TaCo4Al3 (space group I4/mmm, No. 139), (100)-oriented surface, 4.1-Å-thick slab by r2SCAN → average nearest-neighbor distance 2.443 Å, film thickness (nucleus to nucleus) 2.136 Å, smallest interatomic separation 2.418 Å
BaCu2P4 (space group Fddd), (010) surface, 5.0 Å film by PBEsol → VBM depth below vacuum 3.43 eV
MgNi4Ga3 (space group R-3m, No. 166) by optPBE-vdW → DOS within ~0.4 eV of E_F 0.498 states/eV per atom
Mg2ZnN2 (space group I4/mmm, No. 139), (100)-oriented surface, 7.8-Å-thick slab by PBEsol → specific surface energy 1.75 J/m2
MgInGaTe4 (space group I-4, No. 82), neutral Ga_In center, 35-atom simulation cell, with respect to the elemental phases by LDA (remark: doubtful: it includes the strain energy of another functional's geometry) → formation energy 0.17 eV
VPdTe4, Bi substituting for V in a sheet, 1 in 6 by HSE06 (remark: doubtful: it includes the strain energy of another functional's geometry) → substitution energy E_sub 2.30 eV
La2Ni2Au (space group Cmmm, No. 65), (100)-oriented surface, 7.8-Å-thick slab by r2SCAN+rVV10 → DOS within ~0.2 eV of E_F 0.768 states/eV per atom
V4Cr5 (space group I4/mmm, No. 139), (100)-oriented surface, 8.6-Å-thick slab by r2SCAN → specific surface energy 3.70 J/m2
ordered Cd0.5Zn0.5S0.75Te0.25 (space group Pm, No. 6) by HSE06 → calculated width of the largest electronic gap close to E_F 1.647 eV, calculated energy gap between occupied and unoccupied states 1.647 eV
Ta3ReS6Se2 (space group Cm), Sb substituting for Se, 1 in 4 by MS0 (remark: doubtful: it includes the strain energy of another functional's geometry) → substitution energy E_sub 1.74 eV
Ba3RuN3 (space group P6_3/m, No. 176), (0001)-oriented surface, 10.9-Å-thick slab by r2SCAN+SOC → VBM depth below vacuum 2.29 eV
Cs3PS3 (space group R3m, No. 160), neutral Li_i center, 56-site supercell by r2SCAN+D4 → total spin moment per cell 1 Bohr magnetons, maximum local spin moment 0.312 Bohr magnetons
Ti4CoNiAl5 (space group Pm) by rVV10 → ΔH_f -0.41 eV per atom
ordered PtSe1.2Te0.8 (space group P-1, No. 2), neutral Pt_Te center (site 1 of 2), 30-atom simulation cell, with respect to the elemental phases by rVV10 → formation energy 1.14 eV
Co5Pt6Ni (space group Immm, No. 71), neutral Ni_Co center (site 2 of 3), 36-site supercell by PBEsol → DOS within ~0.4 eV of E_F 1.200 states/eV per atom, near-E_F spin polarization -48.57 %, total spin moment per cell 35.45 Bohr magnetons, maximum local spin moment 1.886 Bohr magnetons
Zr3Ti2N5 (space group I4/mmm), neutral Ti-on-Zr antisite (site 2 of 2), 50-atom cell by r2SCAN → DOS within ~0.4 eV of E_F 0.407 states/eV per atom
Be2ZnCd2SSe4 (space group Cm, No. 8) by r2SCAN → m_e* 0.19 m_e
Ca4IrRh2PtSi4 (space group Pm, No. 6) by r2SCAN → theoretical density 6.053 g/cm^3, average nearest-neighbor distance 2.634 Å, unit-cell edge length a 7.136 Å, lattice constant b 4.078 Å, unit-cell edge length c 8.161 Å, β (conventional cell) 90.02 degrees
Al6NAsSb4 (space group C2) by PBEsol → DOS within ~0.4 eV of E_F 0.184 states/eV per atom
1T''-NbTe2, Na_Nb center (site 2 of 2), 1 of 9 replaced by PET-OMat-S (machine-learned potential) → substitution energy E_sub 1.74 eV
tetragonal ordered Cs0.75Rb0.25Br (space group I4/mmm), potassium incorporated on the rubidium sublattice, site fraction 1/5 by r2SCAN → calculated width of the largest electronic gap close to E_F 4.855 eV, calculated energy gap between occupied and unoccupied states 4.855 eV
RhPd12Ag3 (space group P4/mmm, No. 123), neutral Vac_Ag center (site 1 of 2), 32-site supercell by r2SCAN → near-E_F spin polarization -27.09 %, maximum local spin moment 1.365 Bohr magnetons
Ta2Se (space group P4/nmm, No. 129), Pt_Ta center (13-fold site), 1 of 16 replaced by r2SCAN+D3(BJ)-ATM → substitution energy E_sub -0.04 eV
La2GeI2 (space group P-3m1, No. 164), isolated sheet, N = 2 layers by PBEsol+D3 (remark: doubtful: the gap is so narrow that the bands may be inverted) → harmonic average of the effective mass of holes over crystal directions 0.631 m_e
Ti3Ta2Al2C3 (space group R3m, No. 160), Hg_Al center (next to 6 Al, 3 Ta and 3 Ti), 1 of 8 replaced by PBEsol → substitution energy E_sub 0.65 eV
Zn3S2Te (space group Cc, No. 9), P_S center (site 1 of 2), 1 of 12 replaced by r2SCANh → calculated width of the largest electronic gap close to E_F 2.257 eV, calculated energy gap between occupied and unoccupied states 0.000 eV
GeSi3C3Sn (space group P3m1, No. 156) by GFN1-xTB (tight binding) → elastic stiffness constant C33 302.2 GPa, elastic stiffness constant C44 52.39 GPa, ν_H 0.288, empirical-model Hv 10.33 GPa
Mn4C (space group Pm-3m, No. 221), neutral Vac_Mn center (14-fold site), 40-atom simulation cell, C-rich chemical potentials by PBEsol (remark: doubtful: a reported test of magnetic order or of stability may not show what is said of it) → formation energy 1.73 eV
Hf2CrIn (space group P4/mmm, No. 123), (110)-oriented surface, 6.9-Å-thick slab by PBEsol+SOC → calculated E_gap 0.00 eV
RbFeO6I (space group P312) by PBE0-1/3 → calculated width of the largest electronic gap close to E_F 4.846 eV, calculated energy gap between occupied and unoccupied states 4.846 eV, maximum local spin moment 1.956 Bohr magnetons
AuSnAs (space group P3m1, No. 156) by r2SCAN → unit-cell edge length a 3.952 Å, unit-cell edge length c 4.816 Å
Sn2Se3 (space group R-3c) by vdW-DF2 → ΔH_f -0.27 eV per atom